{"compound": "reaction Ni(acac)2* → Ni(CH3C(O)CC(CH3)O)(acac)* + H* on Al/Ni-terminated NiAl(110) precovered with 1.8 acac per nm²", "system": "1.64 nm² cell, acac: acetylacetonate", "method": "harmonic transition-state theory on RPBE//rev-vdW-DF2", "remark": "may be too fast, as any rise to the separated fragments isn't counted", "common logarithm of the reaction probability per surface collision from the gas phase at 300 °C, layer blocking not included": -29.8}
{"compound": "bare Cu(111)", "system": "ordered monolayer of the carboxylic acid C13H23F3O2 (R-COOH → RCOO* + ½ H2, R = 12,12,12-trifluorododecyl), 3.64 molecules per nm², 1 per cell", "method": "optB88-vdW on rev-vdW-DF2 geometries", "remark": "this kind of calculation missed its lab check; such changes were mostly too negative; noisy by about 0.05 eV", "ΔΦ [eV]": -0.14}
{"compound": "β-Ga2O3", "space_group": "C2/m", "system": "W on Ga's site, on the 4i site with 6 O neighbours at a mean 2.00 Å", "method": "HSE06 hybrid DFT", "remark": "spin-orbit coupling matters here, and is left out; less sure for a partly filled d or f shell; the host's gap may be too narrow", "(3+/2+) CTL above the VBM [eV]": 1.88, "(3+/2+) CTL below the CBM [eV]": 2.34, "(2+/+) CTL above the VBM [eV]": 2.98, "(2+/+) CTL below the CBM [eV]": 1.25, "(+/0) CTL above the VBM [eV]": 4.03, "(+/0) CTL below the CBM [eV]": 0.19}
{"compound": "clean α-Al2O3(0001) surface", "system": "N atom (bonded to 2 C and Hf) of intact adsorbed Hf(NEtMe)4, surface coverage 0.73 nm⁻²", "method": "HSE06 ΔSCF on r²SCAN+rVV10 geometries", "remark": "not checked against measurements", "change in N 1s binding energy from its value for N bonded to 2 C and one Hf in tetrakis(ethylmethylamido)hafnium(IV) vapour [eV]": -0.23}